First-principles data

[HSE06 on r2SCAN geometries] indium gallium oxide (amorphous, 1 In per 5 Ga), O atom (bonded to 1 In and 2 Ga at 1.81 to 2.20 Å), quenched sample no. 8, free of defects (remark: such values missed their lab check; a learned potential made the glass): quadrupole coupling C_Q of ¹⁷O = 5.21 MHz
[HSE06 on r2SCAN geometries] amorphous In-Ga-Zn-O (In:Ga:Zn = 3:2:1), O atom (bonded to 2 In and 1 Ga at 1.82 to 2.10 Å), quenched sample no. 8, free of defects (remark: such values missed their lab check; a learned potential made the glass): quadrupole coupling C_Q of ¹⁷O = 4.35 MHz
[LAK on r2SCAN geometries] amorphous In-Zn oxide (In:Zn = 2:1), O atom (bonded to 3 In and 1 Zn; 2.80 Å from the defect) at an O vacancy holding one H (charge +1; as H on metal; the missing O was bonded to 2 In and 2 Zn; nearest metals Zn at 1.8 Å, Zn at 2.0 Å, In at 2.1 Å, In at 3.0 Å and In at 3.7 Å) (remark: such values missed their lab check; a learned potential made the glass; includes a lasting rearrangement of the glass; the sign means little, as η is near 1): quadrupole coupling C_Q of ¹⁷O = -2.66 MHz
[r²SCAN] low-density amorphous structure of InGaZnO4 at 5.24 grams per cubic centimetre, O atom (bonded to 1 In and 2 Ga; to 1 In, 2 Ga and 1 Zn without the defect; 3.29 Å from the defect) at an O vacancy with one H 2.3 Å away (charge +1; as H on metal; the missing O was bonded to 1 In, 1 Ga and 1 Zn; the metals nearest to the vacant site are In at 2.1 Å, Zn at 2.4 Å, Ga at 3.3 Å, In at 3.5 Å and Zn at 3.7 Å) (remark: such values missed their lab check; a learned potential made the glass; includes a lasting rearrangement of the glass): quadrupole coupling C_Q of ¹⁷O = 4.08 MHz, field-gradient asymmetry η = 0.50
[r²SCAN] indium gallium oxide (amorphous, 2 In per 1 Ga), O atom (bonded to 2 In and 1 Ga; to 3 In and 1 Ga without the defect; 1.74 Å from the defect) at interstitial H (charge +1; as a hydroxyl; nearest metals Ga at 2.2 Å, Ga at 2.5 Å, In at 2.7 Å, In at 2.8 Å and Ga at 2.8 Å) (remark: such values missed their lab check; a learned potential made the glass): quadrupole coupling C_Q of ¹⁷O = 4.00 MHz, field-gradient asymmetry η = 0.06
[HSE06 on r2SCAN geometries] gallium zinc oxide (amorphous, 5 Ga per 1 Zn), O atom (bonded to 3 Ga; 2.74 Å from the defect) at an O vacancy holding two H (charge +2; as one H on metal and a hydroxyl; the missing O was bonded to 3 Ga; nearest metals Ga at 1.8 Å, Ga at 1.8 Å, Ga at 2.5 Å, Ga at 3.3 Å and Ga at 3.4 Å) (remark: such values missed their lab check; a learned potential made the glass): quadrupole coupling C_Q of ¹⁷O = 5.19 MHz
[r²SCAN] gallium zinc oxide (amorphous, 2 Ga per 1 Zn), O atom (bonded to 3 Ga at 1.87 to 1.91 Å), quenched sample no. 6, free of defects (remark: such values missed their lab check; a learned potential made the glass): quadrupole coupling C_Q of ¹⁷O = 4.95 MHz, field-gradient asymmetry η = 0.47
[HSE06 on r2SCAN geometries] gallium zinc oxide (amorphous, 1 Ga per 5 Zn), O atom (bonded to 1 Ga and 3 Zn; 2.81 Å from the defect) at an O vacancy holding one H (charge -1; as H on metal; the missing O was bonded to 1 Ga and 3 Zn; nearest metals Ga at 1.7 Å, Zn at 1.8 Å, Zn at 2.3 Å, Zn at 2.6 Å and Zn at 3.1 Å) (remark: such values missed their lab check; a learned potential made the glass; it may ionize in a larger cell; metals trap two of the electrons, and in HSE06 such forms are almost never as stable as charge +1): quadrupole coupling C_Q of ¹⁷O = 2.63 MHz
[LAK on r2SCAN geometries] indium zinc oxide (amorphous, 1 In per 5 Zn), O atom (bonded to 1 In and 3 Zn; 3.07 Å from the defect) at an O vacancy (charge 0; the missing O was bonded to 2 In and 2 Zn; nearest metals In at 1.7 Å, Zn at 1.9 Å, Zn at 2.1 Å, In at 2.9 Å and Zn at 3.2 Å) (remark: such values missed their lab check; a learned potential made the glass; it may ionize in a larger cell): quadrupole coupling C_Q of ¹⁷O = -1.49 MHz
[LAK on r2SCAN geometries] a-Ga2O3, O atom (bonded to 3 Ga; 3.05 Å from the defect) at interstitial H (charge -1; as H on metal; nearest metals Ga at 1.5 Å, Ga at 2.6 Å, Ga at 3.4 Å, Ga at 3.4 Å and Ga at 3.5 Å) (remark: such values missed their lab check; a learned potential made the glass; usually not the lowest form at this charge): quadrupole coupling C_Q of ¹⁷O = -4.82 MHz
[HSE06 on r2SCAN geometries] amorphous In-Ga-Zn-O (In:Ga:Zn = 2:1:3), O atom (neighbours Ga at 1.80 Å (which has 4 O), In at 2.05 Å (5 O), Zn at 2.08 Å (5 O); 2.51 Å from the defect) at an O vacancy holding two H (charge 0; as two H on metals; the missing O was bonded to 1 Ga and 3 Zn; nearest metals Zn at 1.9 Å, Zn at 2.0 Å, Zn at 2.5 Å, Ga at 3.2 Å and Zn at 3.3 Å) (remark: such values missed their lab check; a learned potential made the glass): quadrupole coupling C_Q of ¹⁷O = 4.49 MHz, field-gradient asymmetry η = 0.65
[HSE06 on r2SCAN geometries] amorphous In-Ga-Zn-O (In:Ga:Zn = 3:1:1), O atom (bonded to 3 In; 3.66 Å from the defect) at an O vacancy holding one H (charge +1; as H on metal; the missing O was bonded to 3 In and 1 Zn; nearest metals In at 2.1 Å, In at 2.2 Å, Zn at 2.2 Å, In at 2.4 Å and Ga at 2.9 Å) (remark: such values missed their lab check; a learned potential made the glass): quadrupole coupling C_Q of ¹⁷O = 3.75 MHz
[r²SCAN] indium gallium oxide (amorphous, 1 In per 2 Ga), O atom (bonded to 1 In and 2 Ga; 3.09 Å from the defect) at interstitial H (charge -1; as H on metal; nearest metals Ga at 1.5 Å, Ga at 2.8 Å, Ga at 3.0 Å, Ga at 3.3 Å and In at 3.4 Å) (remark: such values missed their lab check; a learned potential made the glass; usually not the lowest form at this charge): quadrupole coupling C_Q of ¹⁷O = 4.81 MHz, field-gradient asymmetry η = 0.32
[r²SCAN] amorphous In-Ga-Zn-O (In:Ga:Zn = 5:1:6), O atom (bonded to 2 In and 1 Zn; 2.66 Å from the defect) at an O vacancy (charge +2; the missing O was bonded to 2 In and 2 Zn; nearest metals Zn at 2.1 Å, In at 2.2 Å, In at 2.6 Å, Zn at 2.8 Å and Zn at 3.1 Å) (remark: such values missed their lab check; a learned potential made the glass): quadrupole coupling C_Q of ¹⁷O = 4.80 MHz, field-gradient asymmetry η = 0.34
[HSE06 on r2SCAN geometries] amorphous In-Ga-Zn oxide (In:Ga:Zn = 1:4:1), O atom (bonded to 1 In, 1 Ga and 1 Zn; 2.68 Å from the defect) at an O vacancy holding one H (charge +1; as H on metal; the missing O was bonded to 1 In, 1 Ga and 2 Zn; nearest metals Zn at 1.9 Å, Zn at 1.9 Å, In at 2.2 Å, Ga at 2.5 Å and Ga at 3.6 Å) (remark: such values missed their lab check; a learned potential made the glass): quadrupole coupling C_Q of ¹⁷O = 4.44 MHz
[LAK on r2SCAN geometries] amorphous In-Ga-Zn-O (In:Ga:Zn = 2:3:1), O atom (neighbours Ga at 1.82 Å (which has 4 O), Ga at 1.82 Å (4 O), Zn at 2.15 Å (5 O); 2.85 Å from the defect) at interstitial H (charge -1; as H on metal; nearest metals In at 1.8 Å, In at 2.1 Å, Ga at 2.7 Å, Ga at 2.8 Å and In at 3.2 Å) (remark: such values missed their lab check; a learned potential made the glass; the structure isn't a minimum in HSE06; usually not the lowest form at this charge; includes a lasting rearrangement of the glass): quadrupole coupling C_Q of ¹⁷O = 4.96 MHz, field-gradient asymmetry η = 0.47
[r²SCAN] amorphous In-Ga-Zn-O (In:Ga:Zn = 1:3:6), O atom (bonded to 2 In and 2 Zn at 1.97 to 2.35 Å), quenched sample no. 5, free of defects (remark: such values missed their lab check; a learned potential made the glass): quadrupole coupling C_Q of ¹⁷O = 3.70 MHz, field-gradient asymmetry η = 0.27
[HSE06 on r2SCAN geometries] gallium zinc oxide (amorphous, 1 Ga per 2 Zn), O atom (bonded to 1 Ga and 2 Zn at 1.85 to 1.93 Å), quenched sample no. 7, free of defects (remark: such values missed their lab check; a learned potential made the glass): quadrupole coupling C_Q of ¹⁷O = 4.93 MHz
[HSE06 on r2SCAN geometries] amorphous In-Zn oxide (In:Zn = 1:2), O atom (bonded to 1 In and 3 Zn; 2.99 Å from the defect) at interstitial H (charge -1; as H on metal; nearest metals Zn at 1.6 Å, In at 1.8 Å, Zn at 2.3 Å, Zn at 3.3 Å and In at 3.4 Å) (remark: such values missed their lab check; a learned potential made the glass; usually not the lowest form at this charge): quadrupole coupling C_Q of ¹⁷O = 3.05 MHz
[HSE06 on r2SCAN geometries] amorphous In-Ga-Zn oxide (In:Ga:Zn = 5:1:3), O atom (bonded to 1 Ga and 3 Zn; 2.88 Å from the defect) at an O vacancy (charge +2; the missing O was bonded to 2 In and 2 Zn; nearest metals In at 2.1 Å, Zn at 2.4 Å, In at 2.6 Å, Zn at 2.8 Å and Zn at 2.8 Å) (remark: such values missed their lab check; a learned potential made the glass; includes a lasting rearrangement of the glass): quadrupole coupling C_Q of ¹⁷O = -1.44 MHz
[r²SCAN] amorphous In-Ga-Zn-O (In:Ga:Zn = 1:2:1), O atom (bonded to 1 In and 2 Ga at 1.85 to 2.20 Å), quenched sample no. 8, free of defects (remark: such values missed their lab check; a learned potential made the glass): quadrupole coupling C_Q of ¹⁷O = 6.01 MHz, field-gradient asymmetry η = 0.39
[HSE06 on r2SCAN geometries] indium zinc oxide (amorphous, 5 In per 1 Zn), O atom (bonded to 4 In; 3.98 Å from the defect) at an O vacancy holding one H (charge +1; as H on metal; the missing O was bonded to 3 In; nearest metals In at 2.0 Å, In at 2.0 Å, In at 2.2 Å, Zn at 3.3 Å and In at 3.6 Å) (remark: such values missed their lab check; a learned potential made the glass): quadrupole coupling C_Q of ¹⁷O = -3.20 MHz
[r²SCAN] amorphous In-Ga oxide (In:Ga = 1:1), O atom (bonded to 1 In and 2 Ga; 2.63 Å from the defect) at interstitial H (charge -1; as H on metal; nearest metals In at 1.7 Å, Ga at 2.7 Å, In at 2.8 Å, Ga at 2.8 Å and Ga at 3.4 Å) (remark: such values missed their lab check; a learned potential made the glass; usually not the lowest form at this charge): quadrupole coupling C_Q of ¹⁷O = 4.49 MHz, field-gradient asymmetry η = 0.76
[r²SCAN] amorphous In-Ga-Zn-O (In:Ga:Zn = 1:3:2), O atom (bonded to 2 Ga and 1 Zn; 2.62 Å from the defect) at interstitial H (charge -1; as H on metal; nearest metals Ga at 1.8 Å, Zn at 1.8 Å, Zn at 2.8 Å, In at 2.9 Å and Ga at 3.1 Å) (remark: such values missed their lab check; a learned potential made the glass; usually not the lowest form at this charge): quadrupole coupling C_Q of ¹⁷O = 4.71 MHz, field-gradient asymmetry η = 0.43
[HSE06 on r2SCAN geometries] amorphous In-Ga-Zn oxide (In:Ga:Zn = 1:1:2), O atom (bonded to 1 In, 1 Ga and 2 Zn; 2.77 Å from the defect) at an O vacancy holding two H (charge 0; as two H on metals; the missing O was bonded to 1 Ga and 2 Zn; nearest metals Ga at 1.9 Å, Zn at 1.9 Å, Zn at 2.1 Å, Zn at 3.1 Å and Ga at 3.3 Å) (remark: such values missed their lab check; a learned potential made the glass): quadrupole coupling C_Q of ¹⁷O = -2.81 MHz